Relaxed structures from a DFT study of an N vacancy near the interface of pseudomorphic Al0.25Ga0.75N on GaN(0001)

They can include metastable forms and reference structures, such as a clean host or a free molecule. Learned potentials proposed many of the starting structures, and made any amorphous part.

A reaction's end (Al20Ga140H2N159, charge +1), relaxed in r2SCAN:
321
Lattice="12.7344 0 0 0 11.0283 0 0 0 25.7721" pbc="T T T"
N -0.001 1.849 0.713
N 3.181 1.845 0.669
N 6.366 1.849 0.715
N 9.551 1.845 0.669
N 1.588 4.603 0.715
N 4.777 4.603 0.72
N 7.956 4.603 0.72
N 11.144 4.603 0.715
N -0.001 7.364 0.679
N 3.184 7.364 0.721
N 6.366 7.361 0.671
N 9.548 7.364 0.721
N 1.592 10.119 0.712
N 4.773 10.117 0.715
N 7.959 10.117 0.715
N 11.14 10.119 0.712
Ga 1.595 0.931 1.346
Ga 4.769 0.93 1.344
Ga 7.963 0.93 1.344
Ga 11.137 0.931 1.346
Ga 3.182 3.677 1.344
Ga 9.55 3.677 1.344
Ga 1.586 6.445 1.347
Ga 4.781 6.445 1.348
Ga 7.951 6.445 1.348
Ga 11.146 6.445 1.347
Ga -0.001 9.196 1.347
Ga 6.366 9.192 1.345
Ga -0.001 3.685 1.357
Ga 6.366 3.683 1.359
Ga 3.182 9.201 1.357
Ga 9.55 9.201 1.357
N 1.592 0.924 3.297
N 4.772 0.924 3.297
N 7.96 0.924 3.297
N 11.14 0.924 3.297
N 3.182 3.678 3.297
N 6.366 3.68 3.306
N 9.55 3.677 3.297
N 12.733 3.68 3.305
N 1.589 6.437 3.298
N 4.776 6.438 3.299
N 7.956 6.438 3.299
N 11.143 6.437 3.298
N -0.001 9.193 3.298
N 3.182 9.195 3.305
N 6.366 9.192 3.297
N 9.55 9.195 3.305
Ga -0.001 1.841 3.937
Ga 3.183 1.841 3.939
Ga 6.366 1.84 3.936
Ga 9.55 1.841 3.939
Ga 1.592 4.599 3.936
Ga 4.773 4.599 3.936
Ga 7.959 4.599 3.936
Ga 11.14 4.598 3.936
Ga -0.001 7.355 3.938
Ga 3.183 7.355 3.936
Ga 6.366 7.356 3.941
Ga 9.55 7.355 3.936
Ga 1.59 10.114 3.937
Ga 4.775 10.113 3.935
Ga 7.957 10.113 3.935
Ga 11.142 10.114 3.937
N -0.001 1.837 5.891
N 3.183 1.837 5.892
N 6.366 1.837 5.889
N 9.55 1.837 5.892
N 1.591 4.594 5.89
N 4.774 4.594 5.89
N 7.958 4.594 5.89
N 11.141 4.594 5.89
N -0.001 7.35 5.891
N 3.183 7.35 5.89
N 6.366 7.351 5.893
N 9.55 7.35 5.89
N 1.591 10.108 5.89
N 4.775 10.108 5.889
N 7.957 10.108 5.889
N 11.142 10.108 5.89
Ga 1.591 0.917 6.525
Ga 4.775 0.917 6.524
Ga 7.957 0.917 6.524
Ga 11.141 0.917 6.525
Ga -0.001 3.675 6.526
Ga 3.183 3.675 6.525
Ga 6.366 3.674 6.525
Ga 9.549 3.675 6.525
Ga 1.591 6.431 6.525
Ga 4.774 6.431 6.526
Ga 7.958 6.431 6.526
Ga 11.141 6.431 6.525
Ga -0.001 9.188 6.523
Ga 3.183 9.188 6.524
Ga 6.366 9.189 6.525
Ga 9.549 9.188 6.524
N 1.591 0.912 8.481
N 4.775 0.913 8.479
N 7.956 0.913 8.478
N 11.141 0.912 8.481
N 3.183 3.672 8.48
N 6.366 3.67 8.483
N 9.549 3.672 8.48
N 12.733 3.67 8.485
N 1.591 6.426 8.481
N 4.774 6.426 8.481
N 7.957 6.426 8.481
N 11.141 6.426 8.481
N 3.184 9.182 8.481
N 6.366 9.184 8.48
N 9.548 9.182 8.481
N 12.733 9.182 8.477
Ga -0.001 1.83 9.112
Ga 3.185 1.833 9.107
Ga 6.366 1.831 9.114
Ga 9.547 1.832 9.107
Ga 1.592 4.589 9.115
Ga 4.774 4.589 9.115
Ga 7.958 4.589 9.115
Ga 11.14 4.589 9.115
Ga -0.001 7.344 9.111
Ga 3.183 7.343 9.114
Ga 6.366 7.346 9.112
Ga 9.549 7.343 9.114
Ga 1.59 10.1 9.108
Ga 4.776 10.104 9.112
Ga 7.956 10.104 9.112
Ga 11.142 10.1 9.107
N -0.001 1.822 11.074
N 3.187 1.83 11.062
N 6.366 1.827 11.072
N 9.545 1.83 11.062
N 1.593 4.584 11.077
N 4.773 4.586 11.074
N 7.959 4.586 11.074
N 11.139 4.584 11.077
N -0.001 7.338 11.068
N 3.183 7.336 11.073
N 6.366 7.342 11.068
N 9.549 7.336 11.073
N 1.59 10.093 11.064
N 4.777 10.101 11.071
N 7.955 10.101 11.071
N 11.142 10.093 11.064
Ga 1.602 0.902 11.685
Ga 4.775 0.909 11.704
Ga 7.957 0.909 11.704
Ga 11.13 0.901 11.685
Ga 3.185 3.663 11.704
Ga 6.366 3.666 11.698
Ga 9.547 3.663 11.704
Ga 12.733 3.664 11.692
Ga 1.59 6.423 11.706
Ga 4.777 6.423 11.707
Ga 7.954 6.423 11.707
Ga 11.142 6.423 11.705
Ga -0.001 9.175 11.699
Ga 3.185 9.177 11.691
Ga 6.366 9.178 11.705
Ga 9.546 9.177 11.691
N 1.64 0.908 13.644
N 11.092 0.908 13.644
N 3.188 9.171 13.641
N 9.543 9.171 13.641
N 4.745 0.926 13.668
N 7.986 0.926 13.668
N 3.182 3.628 13.674
N 9.549 3.628 13.673
N 6.366 3.665 13.651
N 12.733 3.652 13.658
N 1.56 6.434 13.676
N 4.807 6.436 13.672
N 7.925 6.436 13.672
N 11.172 6.434 13.675
N 6.366 9.142 13.668
N 12.733 9.136 13.663
Ga -0.001 1.775 14.204
Al 3.185 1.823 14.262
Ga 6.366 1.827 14.281
Al 9.546 1.823 14.262
Ga 1.596 4.582 14.27
Ga 4.776 4.583 14.286
Ga 7.956 4.583 14.286
Ga 11.136 4.582 14.269
Al -0.001 7.337 14.269
Ga 3.188 7.338 14.28
Al 6.366 7.341 14.271
Ga 9.544 7.338 14.279
Ga 1.596 10.084 14.267
Ga 4.776 10.098 14.277
Ga 7.956 10.098 14.277
Ga 11.136 10.084 14.267
N -0.001 1.768 16.142
N 3.18 1.831 16.164
N 9.552 1.831 16.164
N 6.366 1.868 16.242
N -0.001 7.335 16.168
N 6.366 7.344 16.169
N 3.183 7.369 16.24
N 9.549 7.369 16.239
N 1.628 10.059 16.227
N 4.745 10.085 16.238
N 7.987 10.085 16.238
N 11.104 10.059 16.227
N 1.54 4.55 16.268
N 4.797 4.565 16.252
N 7.934 4.564 16.252
N 11.191 4.55 16.267
Al 12.732 3.557 16.634
Ga 1.609 0.882 16.811
Ga 4.771 0.916 16.841
Ga 7.961 0.916 16.841
Ga 11.123 0.882 16.811
Ga 3.176 3.657 16.849
Al 6.366 3.668 16.84
Ga 9.556 3.657 16.849
Ga 1.583 6.432 16.843
Ga 4.782 6.428 16.845
Ga 7.95 6.428 16.845
Ga 11.149 6.432 16.843
Ga -0.001 9.171 16.835
Al 3.191 9.176 16.831
Ga 6.366 9.179 16.843
Al 9.541 9.175 16.831
H 12.726 2.962 18.275
N 6.366 3.684 18.735
N 3.203 9.205 18.725
N 9.528 9.204 18.725
N 1.65 0.9 18.777
N 11.081 0.898 18.778
N 4.738 0.962 18.801
N 7.994 0.962 18.801
N 3.123 3.661 18.817
N 9.609 3.661 18.817
N 1.584 6.527 18.8
N 4.811 6.456 18.805
N 7.921 6.455 18.805
N 11.149 6.526 18.8
N -0.001 9.166 18.796
N 6.366 9.164 18.803
H 0.001 4.509 19.285
Ga 12.732 1.681 19.362
Al 3.173 1.846 19.412
Al 9.559 1.845 19.412
Ga 6.366 1.854 19.414
Ga 4.784 4.603 19.417
Ga 7.948 4.602 19.417
Al -0.001 7.385 19.415
Ga 3.217 7.4 19.416
Al 6.366 7.364 19.411
Ga 9.515 7.399 19.416
Ga 1.614 10.081 19.408
Ga 4.776 10.129 19.409
Ga 7.956 10.128 19.409
Ga 11.118 10.08 19.408
Ga 1.675 4.751 19.514
Ga 11.057 4.751 19.513
N -0.001 1.919 21.293
N 3.183 1.856 21.295
N 9.55 1.856 21.295
N -0.001 7.368 21.302
N 6.366 7.365 21.298
N 6.366 1.891 21.368
N 1.584 4.611 21.422
N 4.808 4.589 21.368
N 7.924 4.589 21.368
N 11.149 4.611 21.422
N 3.188 7.412 21.372
N 9.545 7.412 21.372
N 1.623 10.107 21.363
N 4.743 10.107 21.364
N 7.989 10.107 21.364
N 11.109 10.107 21.363
Ga 1.601 0.943 21.965
Ga 4.77 0.935 21.978
Ga 7.962 0.935 21.978
Ga 11.131 0.943 21.965
Al -0.001 3.707 21.971
Ga 3.201 3.675 22.002
Al 6.366 3.688 21.981
Ga 9.531 3.675 22.002
Ga 1.59 6.484 22.012
Ga 4.784 6.453 21.984
Ga 7.948 6.452 21.983
Ga 11.143 6.484 22.012
Ga -0.001 9.203 21.981
Al 3.188 9.212 21.982
Ga 6.366 9.197 21.977
Al 9.544 9.212 21.982
N 1.62 0.957 23.915
N 4.739 0.952 23.929
N 7.993 0.952 23.929
N 11.112 0.957 23.915
N 3.186 3.647 23.943
N 9.546 3.647 23.943
N -0.001 3.687 23.857
N 6.366 3.689 23.868
N 1.556 6.474 23.95
N 4.809 6.465 23.933
N 7.923 6.465 23.933
N 11.176 6.474 23.95
N -0.001 9.165 23.93
N 3.182 9.206 23.869
N 6.366 9.162 23.929
N 9.55 9.206 23.869
Al 3.182 1.848 24.549
Al 9.55 1.848 24.549
Ga -0.001 1.858 24.54
Ga 6.366 1.855 24.54
Ga 1.587 4.605 24.541
Ga 4.782 4.606 24.547
Ga 7.95 4.606 24.547
Ga 11.145 4.605 24.541
Ga 3.188 7.374 24.549
Al 6.366 7.365 24.549
Ga 9.545 7.374 24.549
Ga 1.594 10.123 24.537
Ga 4.772 10.12 24.54
Ga 7.96 10.12 24.54
Ga 11.138 10.123 24.537
Al -0.001 7.372 24.563

A reaction's end (Al20Ga140H2N159, charge +1), relaxed in r2SCAN:
321
Lattice="12.7344 0 0 0 11.0283 0 0 0 25.7721" pbc="T T T"
N 3.183 1.838 0.68
N 6.365 1.84 0.717
N 9.547 1.838 0.678
N 12.732 1.838 0.726
N 1.59 4.595 0.726
N 4.777 4.595 0.721
N 7.955 4.594 0.718
N 11.142 4.594 0.723
N 3.184 7.355 0.723
N 6.366 7.352 0.67
N 9.549 7.354 0.718
N 12.732 7.353 0.68
N 1.592 10.107 0.723
N 4.772 10.109 0.716
N 7.959 10.108 0.716
N 11.139 10.107 0.723
Ga 4.77 0.921 1.347
Ga 7.961 0.921 1.346
Ga 11.134 0.921 1.349
Ga 3.184 3.671 1.35
Ga 9.548 3.671 1.348
Ga 1.586 6.438 1.35
Ga 4.781 6.437 1.347
Ga 7.952 6.436 1.345
Ga 11.145 6.436 1.349
Ga 6.366 9.184 1.343
Ga 1.596 0.921 1.35
Ga 6.367 3.676 1.358
Ga 12.732 3.676 1.361
Ga 3.184 9.191 1.36
Ga 9.547 9.189 1.358
Ga 12.732 9.184 1.352
N 1.593 0.92 3.302
N 4.773 0.92 3.299
N 7.959 0.919 3.299
N 11.139 0.92 3.302
N -0.001 3.676 3.309
N 3.183 3.674 3.302
N 6.367 3.676 3.306
N 9.549 3.674 3.301
N 1.589 6.434 3.302
N 4.777 6.434 3.3
N 7.956 6.434 3.298
N 11.143 6.434 3.301
N -0.001 9.188 3.303
N 3.183 9.19 3.308
N 6.366 9.188 3.296
N 9.549 9.19 3.307
Ga 3.183 1.838 3.94
Ga 6.367 1.837 3.935
Ga 9.549 1.838 3.94
Ga 12.733 1.837 3.937
Ga 1.592 4.595 3.937
Ga 4.775 4.595 3.936
Ga 7.959 4.596 3.936
Ga 11.141 4.595 3.937
Ga -0.001 7.351 3.941
Ga 3.183 7.351 3.936
Ga 6.367 7.353 3.938
Ga 9.549 7.351 3.936
Ga 1.591 10.11 3.937
Ga 4.777 10.109 3.935
Ga 7.956 10.109 3.934
Ga 11.141 10.11 3.937
N -0.001 1.838 5.892
N 3.183 1.838 5.894
N 6.367 1.837 5.888
N 9.55 1.838 5.894
N 1.591 4.594 5.892
N 4.775 4.595 5.89
N 7.959 4.595 5.89
N 11.142 4.594 5.892
N -0.001 7.35 5.894
N 3.184 7.351 5.891
N 6.368 7.352 5.89
N 9.55 7.351 5.89
N 1.592 10.11 5.891
N 4.777 10.109 5.888
N 7.957 10.108 5.888
N 11.141 10.109 5.891
Ga 1.59 0.918 6.524
Ga 4.777 0.918 6.521
Ga 7.957 0.917 6.522
Ga 11.142 0.918 6.524
Ga -0.001 3.676 6.525
Ga 3.184 3.677 6.524
Ga 6.368 3.675 6.522
Ga 9.55 3.677 6.524
Ga 1.592 6.432 6.524
Ga 4.776 6.433 6.521
Ga 7.958 6.433 6.523
Ga 11.141 6.431 6.524
Ga -0.001 9.19 6.52
Ga 3.185 9.19 6.521
Ga 6.367 9.19 6.524
Ga 9.549 9.189 6.521
N 1.59 0.918 8.481
N 4.778 0.917 8.476
N 7.957 0.917 8.477
N 11.143 0.918 8.482
N 0 3.675 8.486
N 3.184 3.677 8.481
N 6.369 3.674 8.479
N 9.552 3.677 8.481
N 1.593 6.432 8.482
N 4.778 6.433 8.476
N 7.958 6.432 8.478
N 11.141 6.43 8.481
N 0 9.19 8.474
N 3.186 9.191 8.478
N 6.367 9.189 8.479
N 9.548 9.188 8.479
Ga 0 1.837 9.113
Ga 3.187 1.836 9.101
Ga 6.367 1.836 9.111
Ga 9.546 1.837 9.103
Ga 1.593 4.595 9.113
Ga 4.779 4.597 9.107
Ga 7.959 4.596 9.11
Ga 11.142 4.594 9.114
Ga 3.189 7.352 9.105
Ga 6.368 7.352 9.11
Ga 9.548 7.35 9.109
Ga 12.733 7.353 9.101
Ga 1.591 10.106 9.105
Ga 4.778 10.11 9.111
Ga 7.957 10.109 9.112
Ga 11.142 10.105 9.105
N -0.001 1.834 11.081
N 3.19 1.834 11.055
N 6.367 1.836 11.07
N 9.543 1.837 11.057
N 1.595 4.596 11.082
N 4.781 4.599 11.064
N 7.961 4.597 11.068
N 11.143 4.594 11.082
N 9.548 7.348 11.068
N 3.192 7.353 11.062
N 6.37 7.352 11.067
N 12.732 7.356 11.056
N 1.591 10.103 11.063
N 4.78 10.111 11.07
N 7.956 10.109 11.071
N 11.142 10.102 11.062
Ga 1.605 0.911 11.682
Ga 4.777 0.918 11.704
Ga 7.956 0.917 11.704
Ga 11.126 0.909 11.679
Ga 0.001 3.675 11.698
Ga 3.199 3.669 11.683
Ga 6.37 3.675 11.693
Ga 9.543 3.669 11.693
Ga 4.781 6.435 11.702
Ga 7.957 6.433 11.706
Ga 11.143 6.441 11.692
Ga 1.594 6.451 11.679
Ga -0.001 9.19 11.698
Ga 3.188 9.191 11.689
Ga 6.367 9.187 11.706
Ga 9.547 9.187 11.692
N 1.639 0.922 13.643
N 11.086 0.917 13.637
N 3.207 3.635 13.644
N 6.373 3.674 13.645
N 1.567 6.482 13.637
N 3.19 9.194 13.641
N 9.544 9.183 13.644
N 4.745 0.938 13.669
N 7.984 0.934 13.668
N 9.543 3.634 13.659
N 0.007 3.672 13.695
N 7.929 6.447 13.671
N 4.809 6.451 13.668
N 11.173 6.46 13.658
N 6.366 9.153 13.67
N 12.732 9.158 13.664
Ga 12.725 1.766 14.188
Ga 1.651 4.638 14.187
Ga 11.105 4.615 14.229
Al 3.186 1.837 14.261
Ga 6.366 1.837 14.284
Al 9.542 1.831 14.263
Ga 4.79 4.597 14.278
Ga 7.956 4.593 14.287
Al 0.001 7.358 14.26
Ga 3.195 7.363 14.277
Al 6.37 7.353 14.271
Ga 9.546 7.352 14.286
Ga 1.597 10.1 14.275
Ga 4.779 10.112 14.283
Ga 7.956 10.107 14.283
Ga 11.133 10.096 14.277
N 12.709 1.809 16.143
N 1.608 4.63 16.141
N 3.167 1.848 16.165
N 9.547 1.834 16.161
N 6.363 1.874 16.244
N 4.816 4.581 16.242
N 7.943 4.57 16.247
N 11.184 4.569 16.223
N 0.001 7.351 16.16
N 3.19 7.397 16.24
N 6.373 7.352 16.168
N 9.562 7.373 16.246
N 1.62 10.088 16.239
N 4.743 10.098 16.243
N 7.991 10.087 16.243
N 11.105 10.082 16.239
Al 0.044 3.651 16.329
Ga 1.584 0.911 16.83
Ga 4.762 0.929 16.845
Ga 7.959 0.918 16.846
Ga 11.121 0.909 16.828
Ga 3.193 3.688 16.829
Al 6.375 3.675 16.845
Ga 4.787 6.443 16.845
Ga 7.957 6.432 16.849
Ga 1.591 6.453 16.826
Al 3.185 9.197 16.84
Ga 6.366 9.185 16.847
Al 9.548 9.178 16.843
Ga 12.729 9.181 16.842
Ga 9.561 3.657 16.857
Ga 11.162 6.428 16.856
H 1.163 3.015 17.662
H 0.624 3.318 18.151
N 6.367 3.68 18.738
N 3.17 9.206 18.734
N 9.551 9.175 18.736
N 7.987 0.938 18.804
N 11.101 0.939 18.795
N 1.572 0.971 18.809
N 4.717 0.954 18.804
N 9.586 3.638 18.809
N 3.139 3.667 18.808
N 7.927 6.449 18.805
N 11.194 6.411 18.809
N 1.553 6.455 18.794
N 4.805 6.459 18.804
N 12.728 9.148 18.802
N 6.36 9.156 18.804
Ga 6.358 1.846 19.413
Al 9.54 1.841 19.415
Al 3.159 1.852 19.418
Ga 11.259 4.52 19.44
Ga 4.785 4.602 19.417
Ga 7.971 4.592 19.415
Ga 9.559 7.332 19.415
Al 12.726 7.35 19.416
Ga 3.193 7.377 19.415
Al 6.37 7.355 19.412
Ga 1.582 10.11 19.418
Ga 4.765 10.117 19.413
Ga 7.962 10.101 19.413
Ga 11.127 10.088 19.416
Ga 12.674 1.788 19.523
Ga 1.624 4.673 19.525
N 3.174 1.843 21.303
N 9.548 1.836 21.302
N 0 7.354 21.303
N 6.366 7.352 21.298
N 6.362 1.876 21.367
N 12.725 1.865 21.432
N 1.565 4.588 21.431
N 4.805 4.577 21.369
N 7.927 4.574 21.368
N 11.174 4.575 21.403
N 3.18 7.393 21.368
N 9.553 7.386 21.368
N 1.62 10.094 21.371
N 4.739 10.094 21.367
N 7.99 10.089 21.367
N 11.105 10.091 21.369
Ga 1.609 0.915 22.007
Ga 4.767 0.924 21.979
Ga 7.958 0.921 21.979
Ga 11.107 0.91 22.012
Ga 3.2 3.662 22.007
Al 6.368 3.676 21.978
Ga 9.546 3.667 21.987
Al 12.725 3.68 22.012
Ga 4.782 6.44 21.982
Ga 7.952 6.435 21.979
Ga 11.146 6.438 21.988
Ga 1.583 6.466 22.013
Al 3.183 9.194 21.981
Ga 6.364 9.183 21.977
Al 9.545 9.185 21.979
Ga 12.729 9.185 21.986
N 1.627 0.938 23.949
N 4.737 0.94 23.931
N 7.99 0.939 23.931
N 3.185 3.635 23.948
N 9.548 3.634 23.939
N 0 3.675 23.892
N 6.365 3.677 23.867
N 4.808 6.454 23.933
N 7.922 6.453 23.931
N 11.177 6.455 23.94
N 3.181 9.191 23.869
N 6.364 9.15 23.93
N 9.548 9.189 23.868
N 12.732 9.151 23.936
N 11.101 0.936 23.951
N 1.556 6.459 23.951
Ga 6.365 1.843 24.54
Ga 4.783 4.595 24.547
Ga 7.953 4.593 24.542
Ga 11.142 4.594 24.548
Ga 3.187 7.361 24.549
Al 6.367 7.353 24.547
Ga 9.547 7.356 24.542
Ga 1.594 10.103 24.549
Ga 4.771 10.108 24.54
Ga 7.96 10.107 24.539
Al 3.185 1.836 24.561
Al 9.543 1.839 24.558
Ga 12.731 1.84 24.553
Ga 1.588 4.594 24.553
Al 12.729 7.355 24.56
Ga 11.133 10.102 24.55

A reaction's end (Al20Ga140H2N159, charge +1), relaxed in r2SCAN:
321
Lattice="12.7344 0 0 0 11.0283 0 0 0 25.7721" pbc="T T T"
N 3.176 1.836 0.669
N 6.359 1.835 0.716
N 9.54 1.831 0.681
N 12.726 1.836 0.716
N 1.581 4.589 0.713
N 4.766 4.589 0.711
N 7.947 4.59 0.721
N 11.136 4.588 0.716
N 3.174 7.348 0.71
N 6.359 7.347 0.67
N 9.542 7.349 0.721
N 12.73 7.346 0.67
N 1.586 10.103 0.719
N 4.765 10.104 0.714
N 7.953 10.103 0.717
N 11.134 10.1 0.722
Ga 1.59 0.918 1.344
Ga 4.762 0.918 1.344
Ga 7.954 0.916 1.349
Ga 11.13 0.916 1.348
Ga 3.175 3.667 1.345
Ga 9.542 3.666 1.348
Ga 1.58 6.431 1.346
Ga 4.772 6.431 1.342
Ga 7.944 6.432 1.348
Ga 11.141 6.431 1.345
Ga 6.359 9.18 1.344
Ga 12.728 9.178 1.349
Ga 6.356 3.671 1.357
Ga 12.726 3.671 1.358
Ga 3.177 9.184 1.355
Ga 9.542 9.185 1.361
N 1.59 0.918 3.296
N 4.769 0.918 3.296
N 7.956 0.917 3.3
N 11.137 0.917 3.299
N 3.179 3.672 3.297
N 6.362 3.674 3.305
N 9.547 3.672 3.299
N 12.731 3.674 3.305
N 1.586 6.431 3.297
N 4.773 6.432 3.295
N 7.953 6.432 3.299
N 11.141 6.431 3.298
N 3.18 9.187 3.303
N 6.363 9.186 3.297
N 9.546 9.188 3.308
N 12.731 9.185 3.3
Ga 3.18 1.836 3.939
Ga 6.363 1.835 3.936
Ga 9.547 1.836 3.94
Ga 12.731 1.835 3.937
Ga 1.589 4.593 3.937
Ga 4.771 4.594 3.935
Ga 7.956 4.593 3.936
Ga 11.138 4.593 3.937
Ga 3.18 7.349 3.935
Ga 9.548 7.349 3.937
Ga 12.731 7.349 3.94
Ga 6.363 7.35 3.938
Ga 1.588 10.108 3.935
Ga 4.773 10.107 3.935
Ga 7.954 10.107 3.938
Ga 11.14 10.107 3.938
N 0 1.838 5.891
N 3.184 1.838 5.891
N 6.368 1.838 5.89
N 9.552 1.838 5.893
N 1.592 4.596 5.891
N 4.776 4.596 5.889
N 7.96 4.595 5.89
N 11.143 4.595 5.891
N 0 7.352 5.893
N 3.184 7.352 5.889
N 6.368 7.353 5.89
N 9.552 7.352 5.891
N 1.592 10.11 5.889
N 4.777 10.11 5.888
N 7.959 10.11 5.891
N 11.143 10.11 5.891
Ga 1.592 0.919 6.524
Ga 4.777 0.919 6.523
Ga 7.96 0.919 6.526
Ga 11.143 0.919 6.527
Ga 0.001 3.676 6.526
Ga 3.185 3.677 6.524
Ga 6.369 3.676 6.524
Ga 9.552 3.677 6.526
Ga 1.593 6.434 6.525
Ga 4.777 6.434 6.523
Ga 7.96 6.433 6.525
Ga 11.143 6.433 6.526
Ga 0.001 9.192 6.525
Ga 3.184 9.192 6.523
Ga 6.368 9.191 6.525
Ga 9.552 9.191 6.526
N 1.594 0.922 8.48
N 4.781 0.921 8.478
N 7.964 0.921 8.481
N 11.147 0.922 8.483
N 0.005 3.679 8.485
N 3.189 3.679 8.48
N 6.374 3.678 8.481
N 9.557 3.679 8.482
N 1.597 6.437 8.481
N 4.781 6.437 8.477
N 7.965 6.436 8.48
N 11.146 6.435 8.481
N 0.004 9.195 8.48
N 3.188 9.196 8.48
N 6.372 9.194 8.48
N 9.556 9.193 8.484
Ga 0.005 1.84 9.115
Ga 3.189 1.839 9.107
Ga 6.373 1.839 9.113
Ga 9.556 1.841 9.114
Ga 1.599 4.599 9.112
Ga 4.783 4.6 9.107
Ga 7.966 4.599 9.113
Ga 11.147 4.599 9.115
Ga 0.003 7.357 9.108
Ga 3.191 7.357 9.108
Ga 6.374 7.356 9.11
Ga 9.556 7.354 9.114
Ga 1.595 10.113 9.113
Ga 4.782 10.113 9.112
Ga 7.963 10.113 9.115
Ga 11.148 10.113 9.116
N 0.008 1.841 11.077
N 3.192 1.838 11.061
N 6.377 1.84 11.071
N 9.559 1.843 11.072
N 1.605 4.603 11.075
N 4.789 4.604 11.064
N 7.974 4.601 11.073
N 11.15 4.601 11.077
N 0.004 7.361 11.063
N 3.197 7.36 11.064
N 6.379 7.358 11.065
N 9.56 7.354 11.074
N 1.596 10.117 11.072
N 4.787 10.116 11.07
N 7.966 10.115 11.074
N 11.152 10.117 11.076
Ga 1.603 0.925 11.704
Ga 4.784 0.924 11.703
Ga 7.968 0.924 11.707
Ga 11.148 0.925 11.708
Ga 0.01 3.682 11.693
Ga 3.204 3.675 11.685
Ga 6.38 3.68 11.69
Ga 9.56 3.679 11.707
Ga 4.788 6.441 11.698
Ga 7.967 6.439 11.705
Ga 11.153 6.441 11.704
Ga 1.601 6.452 11.686
Ga 0.007 9.196 11.706
Ga 3.193 9.2 11.691
Ga 6.376 9.194 11.705
Ga 9.558 9.194 11.697
N 3.217 3.64 13.643
N 6.386 3.68 13.641
N 1.576 6.482 13.645
N 3.193 9.208 13.643
N 9.561 9.194 13.65
N 1.631 0.946 13.673
N 4.756 0.944 13.667
N 8.002 0.941 13.672
N 11.123 0.944 13.679
N 9.566 3.645 13.676
N 0.021 3.688 13.659
N 4.82 6.461 13.662
N 7.941 6.457 13.67
N 11.186 6.456 13.673
N 0.009 9.164 13.672
N 6.377 9.161 13.668
Ga 1.646 4.627 14.204
Ga 0.011 1.84 14.271
Al 3.197 1.845 14.262
Ga 6.378 1.843 14.278
Al 9.558 1.841 14.273
Ga 4.799 4.605 14.266
Ga 7.971 4.602 14.279
Ga 11.151 4.605 14.269
Al 0.012 7.362 14.264
Ga 3.203 7.371 14.268
Al 6.38 7.36 14.266
Ga 9.561 7.356 14.284
Ga 1.601 10.117 14.283
Ga 4.788 10.119 14.279
Ga 7.968 10.113 14.282
Ga 11.15 10.112 14.283
N 1.651 4.632 16.142
N 3.186 1.847 16.164
N 9.556 1.839 16.173
N 6.374 1.878 16.239
N 4.837 4.591 16.226
N 7.948 4.58 16.239
N 0.009 7.356 16.166
N 3.208 7.416 16.229
N 6.383 7.359 16.163
N 9.569 7.38 16.248
N 1.623 10.11 16.249
N 4.755 10.104 16.238
N 7.999 10.091 16.243
N 11.118 10.096 16.244
N 0.008 1.906 16.27
N 11.206 4.572 16.266
Al 0.101 3.738 16.635
Ga 1.601 0.939 16.849
Ga 4.776 0.93 16.841
Ga 7.964 0.918 16.844
Ga 11.133 0.923 16.846
Ga 3.224 3.682 16.811
Al 6.383 3.679 16.831
Ga 9.557 3.664 16.844
Ga 4.796 6.449 16.833
Ga 7.961 6.437 16.843
Ga 11.164 6.433 16.849
Ga 1.618 6.47 16.812
Ga 0.003 9.189 16.845
Al 3.193 9.213 16.834
Ga 6.372 9.188 16.842
Al 9.555 9.185 16.838
H 0.604 4.06 18.277
N 6.354 3.666 18.724
N 3.177 9.222 18.729
N 9.536 9.15 18.732
N 4.718 0.943 18.8
N 7.966 0.919 18.804
N 11.05 0.871 18.803
N 1.567 0.983 18.816
N 3.224 3.64 18.776
N 9.479 3.613 18.801
N 7.919 6.441 18.804
N 11.193 6.38 18.818
N 1.59 6.503 18.778
N 4.81 6.46 18.795
N 12.723 9.136 18.806
N 6.356 9.151 18.801
H 12.018 3.251 19.28
Al 3.167 1.848 19.411
Ga 6.348 1.838 19.409
Al 9.511 1.811 19.418
Ga 4.802 4.602 19.406
Ga 7.905 4.587 19.416
Ga 1.724 4.68 19.362
Al 0.005 7.335 19.413
Ga 9.538 7.334 19.418
Ga 3.208 7.397 19.406
Al 6.365 7.356 19.408
Ga 11.107 10.05 19.419
Ga 1.583 10.102 19.414
Ga 4.768 10.117 19.412
Ga 7.953 10.09 19.412
Ga 12.633 1.684 19.515
Ga 10.969 4.581 19.513
N 3.165 1.831 21.295
N 9.535 1.827 21.305
N 1.519 4.556 21.293
N 6.357 7.346 21.295
N 12.72 7.342 21.297
N 12.714 1.834 21.424
N 6.351 1.87 21.365
N 4.789 4.572 21.361
N 7.904 4.567 21.372
N 11.133 4.577 21.422
N 3.173 7.383 21.36
N 9.539 7.377 21.37
N 1.613 10.082 21.366
N 4.731 10.085 21.366
N 7.981 10.08 21.368
N 11.094 10.071 21.374
Ga 1.6 0.903 22.001
Ga 4.756 0.916 21.978
Ga 7.943 0.91 21.981
Ga 11.096 0.893 22.014
Ga 9.507 3.646 22.013
Ga 3.166 3.658 21.964
Al 6.345 3.667 21.982
Al 12.707 3.658 21.972
Ga 1.57 6.43 21.965
Ga 4.773 6.433 21.976
Ga 7.936 6.428 21.984
Ga 11.135 6.446 22.003
Al 3.175 9.183 21.978
Ga 6.354 9.175 21.978
Al 9.533 9.176 21.985
Ga 12.724 9.174 21.983
N 1.618 0.929 23.943
N 4.727 0.934 23.928
N 7.979 0.931 23.932
N 3.164 3.632 23.914
N 6.351 3.669 23.869
N 12.724 3.67 23.858
N 1.546 6.439 23.914
N 4.799 6.447 23.927
N 7.913 6.446 23.933
N 11.166 6.449 23.944
N 6.355 9.143 23.93
N 12.725 9.142 23.932
N 3.172 9.183 23.865
N 9.538 9.181 23.872
N 11.089 0.927 23.951
N 9.532 3.624 23.951
Al 3.174 1.834 24.548
Ga 6.354 1.836 24.541
Ga 12.723 1.835 24.541
Ga 1.574 4.585 24.54
Ga 4.764 4.588 24.535
Ga 7.936 4.588 24.549
Ga 11.135 4.585 24.542
Ga 3.173 7.349 24.534
Al 6.356 7.347 24.548
Al 12.727 7.344 24.55
Ga 9.536 7.35 24.549
Ga 1.587 10.096 24.546
Ga 4.76 10.101 24.538
Ga 7.95 10.099 24.542
Al 9.532 1.827 24.564
Ga 11.127 10.091 24.55
